DFT results

Q: What does LAK give for rosiaite-type PbSb2O6 (-3% biaxial strain in the (0001) plane)?
A: The m_e* is 0.39 m0.